Mn₃Cu₁₁ (C2/m) was studied in DFT (PBEsol), where its mean distance from the Cu site to its 12 nearest neighbours equals 2.552 Å.

Within DFT (r2SCAN), Cu3Al5 (C2/m) is found to have a mean distance from the Cu site to its 12 nearest neighbours of 2.660 Å.